Calculated properties

Within HSE06 ΔSCF on r2SCAN+rVV10 geometries, an Al atom (in C2H6Al; bonded to 2 C, and to 2 F of the surface) of reacted AlMe3 (split into C2H6Al (on F) and CH3 (on Al)) on amorphous Al2O3 with a surface fluorine density of 7.2 nm⁻² (coverage 0.90 × 10¹⁴ cm⁻²) (remark: not checked against measurements; one small patch, and a learned potential made the glass; the surface is metastable, as it has a lower form; other products may be lower) is found to have a core-level Al 2p3/2 binding-energy shift (relative to Al bonded to 3 C in gaseous AlMe3) of 1.57 eV.